{"compound": "(0001) face of ruthenium with 0.25 monolayer of atomic oxygen in a (2×2) superstructure on threefold hcp sites", "system": "reaction H2S → SH* + H* (dissociative adsorption), 1.01 nm² surface cell", "method": "r2SCAN+rVV10", "Bader charge on the reacting Ru atom in the transition state [e]": 0.08, "Bader charge on the reacting O atom in the transition state [e]": -1.04, "Bader charge on the reacting S atom in the transition state [e]": -0.27, "Bader charge on the reacting H atom in the transition state [e]": 0.44}